First-principles data

According to rev-vdW-DF2, the band of the bend of OH bonded to Si (mixed with the motion of the slab's own bonds; the higher in wavenumber of 2 such; one mode per cell) at the reacting site before the step O-H* + SiCl4 → O-SiCl3* + HCl on SiO₂ (amorphous, surface OH: 4.1 nm⁻²) (1.5 nm² per periodic cell) (remark: not checked against measurements; one small patch, and a learned potential made the glass; less sure, as it couples to atoms that were held) has an IIR per cell (E ⊥ surface) of 87 km/mol. According to rev-vdW-DF2, the band of the symmetric C-H stretch of CH3 bonded to Si (one mode per cell) at the reacting site after the step SiH3CH3(g) → SiH2CH3* + H* (at an adatom and the nearest rest atom (bare Si and bare Si)) on clean Si(111)-2×2 with adatoms (1.5 nm² per periodic cell) (remark: not checked against measurements; the product may have lower forms) has an IIR per cell (E ⊥ surface) of 1.2 km/mol.